Calculated properties

With HSE06, we obtain for interstitial H near the a-La2O3/a-SiO2 interface (4.0 Å from interface 1 in a-La2O3, bonded to 1 O for q = +2 and to 2 La for q = -1) (remark: one site in one model; the H stays a proton, with its electrons on the stack's own atoms; not converged with the cell's size; a charge may be bound only by the small cell; its depth differs with its charge; this method missed its lab check) an effective correlation energy U (charge +1) of 3.37 eV.
With a mean-field microkinetic model on r2SCAN+rVV10//rev-vdW-DF2 (worse than guessing on published processes), we obtain for a thermal ALD process for TiSi2 with a TiBr4 dose, then a SiH2I2 dose, on Si/Ti-terminated C54-TiSi2(131) (cell axes a < b < c) (doses: 10 Pa for 2 s then 100 Pa for 10 s, with 5 s purges) (remark: this model missed its lab check; some by-products' volatility is assumed; no growth of TiSi2; that may be false, as this functional puts deposition too far uphill) a net Si growth per cycle (400 °C) of -0.022 atoms/nm² and a net Ti growth per cycle (400 °C) of -0.011 atoms/nm².
With HSE06, we obtain for the B-F pair (B_Si–F_O) in disilicon dinitride oxide in Cmc21, #36 (charge -1, spin 1/2, about C1 symmetry, nucleus: N with 3 Si at 1.70 to 1.80 Å, 1.8 Å from the atom with the most spin) (remark: this charge is never the stable one) an isotropic ¹⁴N hyperfine coupling a of 6.17 MHz, an axial ¹⁴N hyperfine coupling b (A∥ = a + 2b) of 0.73 MHz, a quadrupole coupling eQVzz/h of ¹⁴N of -2.36 MHz, a field-gradient asymmetry η of 0.15, a net spin on the atom (in its Voronoi cell) of 0.015 electrons and a net s spin on the atom (in its PAW sphere) of 0.002 electrons.
With HSE06 on r2SCAN geometries, we obtain for an O atom (bonded to 2 Ga and 1 Zn; 3.18 Å from the defect) at an O vacancy (charge 0; the missing O was bonded to 2 Ga and 1 Zn; nearest metals Ga at 1.5 Å, Ga at 1.7 Å, Zn at 2.6 Å, Zn at 3.2 Å and Ga at 3.6 Å) in amorphous Ga-Zn oxide (Ga:Zn = 2:1) (remark: such values missed their lab check; a learned potential made the glass; the sign means little, as η is near 1) a quadrupole coupling C_Q of ¹⁷O of 5.04 MHz.
Calculations on a Zn atom (bonded to 4 O; 2.86 Å from the defect) at an O vacancy (charge +2; the missing O was bonded to 1 Ga and 3 Zn; nearest metals Zn at 2.1 Å, Ga at 2.3 Å, Zn at 2.5 Å, Zn at 2.7 Å and Zn at 2.9 Å) in amorphous Ga-Zn oxide (Ga:Zn = 1:2) with HSE06 on r2SCAN geometries (remark: such values missed their lab check; a learned potential made the glass; includes a lasting rearrangement of the glass) yield a quadrupole coupling C_Q of ⁶⁷Zn of -20.8 MHz.
Calculations on tetragonal (P42/nmc) Hf0.5Zr0.5O2 with Gd on 12.5% of the cation sites, Si on 6.25% of the cation sites and compensating vacancies on 3.12% of the O sites (stress-free, one quasi-random Hf13Zr13Gd4Si2O62 cell) with PBEsol (remark: the same calculation in r2SCAN+rVV10 missed its lab check; the tetragonal cell is distorted, and is tetragonal only on average) yield a mean static permittivity (at fixed strain) of 31.5, a lowest principal static permittivity (at fixed strain) of 27.8, a middle principal static permittivity (at fixed strain) of 32.0 and a highest principal static permittivity (at fixed strain) of 34.7.
With r²SCAN, we obtain for an In atom (with a share of the trapped electrons; neighbours O at 2.11, 2.12 and 2.13 Å; nearest metal Ga at 2.62 Å; 5.15 Å from the defect) at an O vacancy holding one H (charge -1; as H on metal; the missing O was bonded to 3 Ga; nearest metals Ga at 1.8 Å, Ga at 1.8 Å, Ga at 2.6 Å, Ga at 3.4 Å and Ga at 3.5 Å) in amorphous In-Ga oxide (In:Ga = 1:5) (remark: a learned potential made the glass; metals trap two of the electrons, and in HSE06 such forms are almost never as stable as charge +1; includes a lasting rearrangement of the glass) a gain of s electrons in the atom's sphere (relative to the same atom without the defect) of 0.15.
With PBEsol ΔSCF on r2SCAN+rVV10 geometries, we obtain for a surface Ir atom (bonded to 9 Ir, and to Si of the adsorbate; 1.2 Å below the adsorbate-free surface's top heavy atom) beside reacted SiH3(NEt2) (split into C4H11NSi (on Ir and O), OH (with O from the slab, with no bond to the surface) and H (on Ir)) on Ir(111)-(2×2) with 0.25 ML of O in fcc sites (coverage = 0.98/nm2) (remark: its lab check passed, but had no case like this; other products may be lower) a core-level Ir 4f7/2 binding energy (from the Fermi level, calibrated to one measured line) of 60.56 eV and a core-level Ir 4f7/2 binding-energy shift (relative to the substrate's own line) of -0.25 eV.
Calculations on AlI3* on Al/Sc-terminated Al3Sc(111) precovered with 8.6 Cl*/nm² (lateral cell area: 1.16 nm²) with optB88-vdW//rev-vdW-DF2 (remark: the same calculation in rev-vdW-DF2 missed its lab check on clean surfaces) yield an adsorption energy (negative if bound) of -0.88 eV.
With PBEsol on r2SCAN geometries, we obtain for Rh on W's site in WSi2 in I4/mmm (rich limits set by the pure elements or spontaneous vacancies, ignoring other compounds) (remark: not checked against measurements; may not be converged with the cell's size) a solution energy (W-rich, Rh from bulk Rh) of 0.83 eV and a solution energy (Si-rich, Rh from bulk Rh) of -0.51 eV.
With LAK on r2SCAN geometries, we obtain for an O atom (bonded to 2 In and 2 Ga at 1.94 to 2.23 Å) in amorphous In-Ga-O with In:Ga = 1:2 (quenched, defect-free, sample ID 4) (remark: such values missed their lab check; a learned potential made the glass) a quadrupole coupling C_Q of ¹⁷O of -2.71 MHz.
Calculations on the reaction GeCl3* → GeCl2* + Cl* (decomposition of an adsorbed fragment; the group's Cl moves to a surface Ge atom that is two bonds from its site, and its Ge atom bonds to a surface Ge atom that is bonded to its site) at neighbouring atoms of two dimers in one row (Ge-GeCl3 and Ge-Cl) on Ge(001) 2×1 surface without co-adsorbates (lateral cell area of 2.56 nm²) with rev-vdW-DF2//r2SCAN+rVV10 (remark: not checked against measurements; other bonds change too; the surface rearranged as it relaxed) yield a reaction energy of 0.30 eV.
Calculations on the P-O pair (P_Si–O_i) in beta-silicon nitride (net spin moment: 0 μB for charge +1, 1 μB for charge 0, metastable defect configuration for charge +1) with DD-r2SCAN (remark: it has rearranged away from the named sites; a lower electronic state was found; the pair isn't bound at some charges; one vibration describes it poorly; such values missed their lab check) yield a Huang Rhys factor (charge +1, from the geometry of charge 0) of 18, an effective phonon energy (charge +1, along the +1/0 configuration coordinate) of 84 meV, a Huang Rhys factor (charge 0, from the geometry of charge +1) of 100, an effective phonon energy (charge 0, along the +1/0 configuration coordinate) of 41 meV and an emission width at 0 K (electron capture at charge +1) of 0.89 eV.
Calculations on gaseous RuH(PF3) (name: hydrido(trifluorophosphine)ruthenium) with G0W0@ωB97X-D3(BJ)//ωB97X-D3(BJ) (remark: not checked against measurements) yield a binding energy of occupied level 13 (counted from the highest, with levels of like energy grouped) of 18.7 eV, a binding energy of occupied level 14 (counted from the highest, with levels of like energy grouped) of 21.9 eV, a binding energy of occupied level 15 (counted from the highest, with levels of like energy grouped) of 37.5 eV and a binding energy of occupied level 16 (counted from the highest, with levels of like energy grouped) of 39.0 eV.
Calculations on the 2×1 dimer-reconstructed (100) face of Si0.5Ge0.5, with one H bonded to each dimer atom, once it has adsorbed 19.6 × 10¹⁴ O cm⁻² (A = 1.23 nm² per surface cell) with r2SCAN+rVV10 (remark: a rebuilt layer, which a real surface needn't reach; one random arrangement of the alloy; this method missed its lab check on level shifts) yield a shift of the vacuum level from the unmodified surface (against the potential deep in the slab) of 0.42 eV.
With HSE06, we obtain for interstitial P (P_i) in ordered AlSb0.75As0.25 in P-43m, #215 (atomically ordered alloy) (remark: a lower state may be missing; the guest may have taken a host atom's site; spin-orbit coupling matters here, and is left out; a charge may not be stable; this method missed its lab check) a transition level above valence band (+3/+1) of 0.18 eV and a transition level below conduction band (+3/+1) of 1.24 eV.
Calculations on the reaction Cu(Cp)* → Cu(cyclo[CCHCHCHCH])* + H* on Al/Cu-terminated θ-CuAl2(101) with r2SCAN+rVV10//rev-vdW-DF2 (remark: this method puts whole depositions too far uphill) yield a reaction energy (each species adsorbed separately) of 0.53 eV.
Calculations on a Ga atom (neighbours O at 1.81, 1.81, 1.84 and 1.87 Å; nearest metal Zn at 2.98 Å; 5.05 Å from the defect) at an O vacancy holding one H (charge 0; as H on metal; the missing O was bonded to 1 In, 1 Ga and 2 Zn; nearest metals Ga at 2.0 Å, Zn at 2.2 Å, In at 2.3 Å, Zn at 2.4 Å and In at 3.5 Å) in glassy InGaZnO4 with LAK on r2SCAN geometries (remark: not checked against measurements; a learned potential made the glass; it may ionize in a larger cell; the isotropic part lacks core polarization; this form is never the stable one in HSE06) yield an isotropic ⁶⁹Ga hyperfine coupling of 100 MHz, a principal ⁶⁹Ga hyperfine value (smallest in size) of 97.0 MHz, a principal ⁶⁹Ga hyperfine value (middle in size) of 97.0 MHz and a principal ⁶⁹Ga hyperfine value (largest in size) of 106 MHz.
Calculations on interstitially incorporated Fe in amorphous Al2O3 (q = -1, EF = Eg/2 above the VBM, average of the lowest-energy sites of all cells) with r2SCAN+rVV10 on r2SCAN geometries (remark: not checked against measurements; a learned potential made the glass) yield a solution energy (against bulk Fe) of 4.81 eV and a solution energy (against a free Fe atom) of -0.08 eV.
With ωB97M-V/SMD//B3LYP-D4, we obtain for the hydrolysis of the Si–O bond of Si(OH)2F-OH in aqueous solution (associative pathway in pure water, 3 extra explicit H2O) (remark: this method missed its lab check) a Gibbs energy of the fourth transition state relative to the separated reactants (Si-O breaks, 25 °C) of 32.6 kJ/mol and a Gibbs energy of the product complex relative to the separated reactants (25 °C) of 5.9 kJ/mol.
Calculations on interstitial H next to interstitial H in alpha-quartz GeO2 in P3121 (charge +1, spin 1/2, about C1 symmetry, nucleus: Ge with 4 O at 1.73 to 1.74 Å, 3.3 Å from the atom with the most spin) with r2SCAN on HSE06 geometries (remark: this charge is never the stable one) yield a quadrupole coupling eQVzz/h of ⁷³Ge of 9.15 MHz and a net spin on the atom (in its Voronoi cell) of 0.015 electrons.
With r²SCAN, we obtain for an O atom (bonded to 3 In and 1 Ga; 2.41 Å from the defect) at an O vacancy (charge +2; the missing O was bonded to 2 In, 1 Ga and 1 Zn; nearest metals In at 2.1 Å, Ga at 2.2 Å, In at 2.3 Å, Zn at 2.6 Å and In at 3.2 Å) in non-crystalline In–Ga–Zn oxide with [In]:[Ga]:[Zn] = 2:3:1 (remark: such values missed their lab check; a learned potential made the glass) a quadrupole coupling C_Q of ¹⁷O of -2.74 MHz and a field-gradient asymmetry η of 0.62.
Calculations on AlH3(N(CH3)3) adsorbed on Mo(110) precovered with 3.6 N(CH3)2 per nm² (lateral cell area: 1.12 nm²) with rev-vdW-DF2 (remark: the layer rearranges into a higher form than its reference, and a lower one may exist; it may split as it lands) yield a shortest bond from adsorbate Al to surface Mo of 2.56 Å, a shortest bond from adsorbate H to surface Mo of 1.84 Å, a Al-N bond length within the adsorbate of 2.05 Å, a longest C-N bond length within the adsorbate of 1.49 Å and a longest Al-H bond length within the adsorbate of 1.79 Å.
Calculations on an isolated pair of neutral Re and Tl atoms (lowest electronic state found, head-on collision, by centre-of-mass energy) with scalar-relativistic ωB97M-V (remark: not checked against measurements; lacks spin-orbit coupling, which matters here) yield a distance of closest approach (at 1 eV) of 2.263 Å, a distance of closest approach (at 3 eV) of 2.101 Å, a distance of closest approach (at 10 eV) of 1.849 Å, a distance of closest approach (at 30 eV) of 1.589 Å and a distance of closest approach (at 100 eV) of 1.288 Å.
Calculations on the Au-Sn pair (Au_Si–Sn_Si) in diamond cubic silicon in Fd-3m, #227 (M_tot = 2 μ_B at q = +1, M_tot = 1 μ_B at q = 0) with HSE06 (remark: the spin is unsure) yield a transition level above valence band (+1/0) of 0.32 eV and a transition level below conduction band (+1/0) of 0.82 eV.
Calculations on the MgBr2 (top)/SnSe2 (bottom) bilayer with antiparallel alignment and AbC BaC stacking (anion positions in capital letters, lowest plane first, strained to remove the lattice mismatch) with r2SCAN+rVV10 (remark: not checked against measurements) yield a valence band maximum relative to the vacuum above (at 0.25 of the way from Γ to M) of -6.234 eV, a share of the valence band maximum on layer 1 from the bottom of 100 %, a share of the valence band maximum on layer 2 from the bottom of 0.00 %, a conduction band minimum relative to the vacuum above (at M) of -5.144 eV, a share of the conduction band minimum on layer 1 from the bottom of 99 % and a share of the conduction band minimum on layer 2 from the bottom of 1 %.
With r²SCAN, we obtain for an In atom (with a share of the trapped electrons; neighbours O at 2.07, 2.12, 2.30 and 2.40 Å; nearest metal In at 2.75 Å; 2.91 Å from the defect) at interstitial H (charge -1; as a hydroxyl; nearest metals Zn at 2.5 Å, In at 2.6 Å, Zn at 2.9 Å, In at 2.9 Å and Zn at 3.4 Å) in non-crystalline In–Ga–Zn oxide with [In]:[Ga]:[Zn] = 1:1:4 (remark: not checked against measurements; a learned potential made the glass; metals trap two of the electrons, and in HSE06 such forms are almost never as stable as charge +1; includes a lasting rearrangement of the glass; without the cell's charged background, about 0.2 eV higher per unit of positive charge; with the core hole its sign may differ) an initial-state In 1s binding-energy shift (relative to its element's mean in the defect-free film) of 0.31 eV and an initial-state In 1s binding-energy shift (relative to the same atom without the defect) of 0.03 eV.
With HSE06 ΔSCF on r2SCAN geometries, we obtain for an In atom (with a share of the trapped electrons; neighbours O at 2.11, 2.18, 2.21 and 2.37 Å; nearest metal In at 2.88 Å; 5.15 Å from the defect) at interstitial H (charge -1; as a hydroxyl; nearest metals Zn at 2.4 Å, Zn at 2.6 Å, Ga at 2.7 Å, In at 2.7 Å and In at 3.0 Å) in non-crystalline In–Ga–Zn oxide with [In]:[Ga]:[Zn] = 3:2:1 (remark: not checked against measurements; a learned potential made the glass; metals trap two of the electrons, and in HSE06 such forms are almost never as stable as charge +1; includes a lasting rearrangement of the glass; without the cell's charged background, about 0.2 eV higher per unit of positive charge) a core-level In 3d binding-energy shift (relative to its element's mean in the defect-free film) of -0.10 eV.
Calculations on a single Sb adatom on bare α-Al2O3(0001) with r2SCAN+rVV10 yield a distance to the nearest O atom (at its lowest site) of 2.16 Å, a height above the clean surface's outermost atom (at its lowest site) of 2.01 Å, a Bader charge (at its lowest site) of 0.00 e and a magnitude of its Hirshfeld spin moment (at its lowest site) of 0.86 μB.
Calculations on gaseous MoH(CH3N(CH3)NH)Cp2 with ωB97X-D3(BJ) yield a dipole moment of 1.73 D.
With TASK on r2SCAN geometries, we obtain for 3C-SiC (F-43m) with O on 3.12% of the C sites (1.5×10²¹ cm⁻³) (periodic array of neutral dopants, at the undoped r2SCAN lattice, site symmetry 3m, no spin-orbit coupling) (remark: not checked against measurements; another form is close in energy, and other methods may prefer it) a shift on doping of the lowest level into which the conduction band edge splits of -0.649 eV, a spectral weight of the lowest level into which the conduction band edge splits of 30 %, a shift on doping of the second-lowest level into which the conduction band edge splits of 0.043 eV and a spectral weight of the second-lowest level into which the conduction band edge splits of 66 %.
Calculations on the reaction PH3(g) → PH2* + H* (dissociative adsorption; PH2 goes to the Ga atom and H to the Bi atom) at two bonded surface atoms (bare Ga and bare Bi) on clean GaAs(110) surface (lateral cell area of 1.35 nm²) with ωB97M-V//r2SCAN+rVV10 (remark: r2SCAN+rVV10 missed its lab check on barriers; a higher saddle may lie on the way) yield an activation barrier (from the adsorbed state) of 1.90 eV, a transition-state energy (relative to the separated reactants) of 1.13 eV and a reverse barrier of 0.99 eV.